DFT results

DFT-r2SCAN predicts that Ti2CO in #123 (face: (0 0 1)) has a surface energy of the lowest termination of (001) of 1.08 J/m² and a work function of the lowest termination of (001) of 1.91 eV.
r²SCAN+rVV10 gives gamma-silver(I) iodide (face: (0 0 1)) a surface energy of the lowest termination of (001) of 0.20 J/m².
DFT-r2SCAN predicts that CsYRu4Ge2As2 in #123 (face: (0 0 1)) has a surface energy of the lowest termination of (001) of 0.12 J/m² and a work function of the lowest termination of (001) of 2.09 eV.
DFT-r2SCAN predicts that KLaF4 (potassium lanthanum fluoride) in #174 (face: (0 0 1)) has a surface energy of the lowest termination of (001) of 0.49 J/m².
DFT-r2SCAN gives Ta3Au4 in I4/mmm (face: (0 0 1)) a surface energy of the lowest termination of (001) of 1.16 J/m².
DFT-r2SCAN gives Zr6CuAu2 in Fmmm (face: (0 0 1)) a surface energy of the lowest termination of (001) of 1.46 J/m² and a work function of the lowest termination of (001) of 4.48 eV.
DFT-r2SCAN predicts that lutetium zirconium nitride (Lu7Zr8N16) in #166 (face: (0 0 1)) has a surface energy of the lowest termination of (001) of 0.48 J/m² and a work function of the lowest termination of (001) of 6.43 eV.
r²SCAN+rVV10 gives mercury tin arsenide (HgSnAs2) in #115 (face: (0 0 1)) a surface energy of the lowest termination of (001) of 0.30 J/m² and a work function of the lowest termination of (001) of 4.43 eV.
DFT-r2SCAN gives Ni3Cu6Ag2Au2Al6 in #139 (face: (0 0 1)) a surface energy of the lowest termination of (001) of 0.99 J/m² and a work function of the lowest termination of (001) of 4.12 eV.
DFT-r2SCAN predicts that Sm9Si2As8 in #166 (face: (0 0 1), element: Si) has a surface energy of the lowest termination of (001) of 1.27 J/m², a work function of the lowest termination of (001) of 4.88 eV and a share of Si in (001) as seen from above of 84 %.
DFT-r2SCAN predicts that Cu2MgGeSe4 in #82 has a surface energy of the lowest termination of (001) of 0.51 J/m² and a work function of the lowest termination of (001) of 5.67 eV.
r²SCAN+rVV10 predicts that zinc-blende boron antimonide (face: (0 0 1)) has a surface energy of the lowest termination of (001) of 0.95 J/m² and a work function of the lowest termination of (001) of 5.40 eV.
r²SCAN+rVV10 gives the Pd-Pt-Au-Bi compound Pd4Pt2Au3Bi in #139 (face: (0 0 1)) a surface energy of the lowest termination of (001) of 0.68 J/m² and a work function of the lowest termination of (001) of 4.12 eV.
r²SCAN+rVV10 predicts that antiperovskite Ba3SnO in #221 (face: (0 0 1)) has a surface energy of the lowest termination of (001) of 0.69 J/m².
r²SCAN+rVV10 predicts that CuAu-I-type GaSb0.5As0.5 has a surface energy of the lowest termination of (001) of 0.94 J/m².
DFT-r2SCAN gives ordered Hf0.5Zr0.5C in #166 (face: (0 0 1)) a surface energy of the lowest termination of (001) of 2.75 J/m² and a work function of the lowest termination of (001) of 4.65 eV.